| compound | space group | case | method | remark | surface energy [J/m^2] |
|---|---|---|---|---|---|
| monoclinic Co3Hf2Si4(001) slab | P21/c | d_slab = 4.8 Å | DFT-HSE06 | doubtful: it includes the strain energy of another functional's geometry | 2.45 |
| orthorhombic BaS3Sn(001) slab | Pnma | d_slab = 21.8 Å | r²SCAN+D3(BJ) | - | 0.77 |
| tetragonal P2S6Th(100) slab | P42/m | d_slab = 13.9 Å | DFT-HSE06 | doubtful: it includes the strain energy of another functional's geometry | 0.32 |
| cubic H6RuSr2(110) slab | Fm-3m | d_slab = 8.0 Å | TM | doubtful: it includes the strain energy of another functional's geometry | 0.87 |
| monoclinic AgBi2FS3(010) slab | P21/m | d_slab = 7.9 Å | DFT-HSE06 | - | 0.25 |
| tetragonal BaPtSi3(100) slab | I4mm | d_slab = 4.4 Å | DFT-r2SCAN | - | 0.85 |
| orthorhombic NbSi6TaW(010) slab | Fmm2 | d_slab = 8.0 Å | r²SCAN+D3(BJ)-ATM | - | 2.41 |
| La2YCu3O6 | C2/m | (110) surface, 7.2 Å film | DFT (LDA) | doubtful: it includes the strain energy of another functional's geometry | 0.84 |
| trigonal AlLa3Pd6Zn2(10-10) slab | P-3m1 | d_slab = 14.7 Å | DFT-HSE06 | doubtful: it includes the strain energy of another functional's geometry | 0.91 |
| YMoN3 | P21/m | (010) surface, 5.4 Å film | PET-OMat-S (machine-learned potential) | - | 1.19 |
| rhombohedral Pt3Te2(10-10) slab | R32 | d_slab = 7.8 Å | DFT (LDA) | doubtful: it includes the strain energy of another functional's geometry | 1.01 |
| Sc5Pd4Zn | P4/mmm | (101) surface, 9.6 Å film | DFT (LDA) | doubtful: it includes the strain energy of another functional's geometry | 1.93 |